| crystal | space group | system | theory | net spin moment of the cell [μB] | largest spin moment on one atom [μB] |
|---|---|---|---|---|---|
| ordered BiSeCl$_{0.5}$I$_{0.5}$ | P3m1 | Ge atom occupying a Bi lattice site (6-fold site), substituted fraction x = 1/8 | r²SCAN+D3(BJ) | 1 | 0.233 |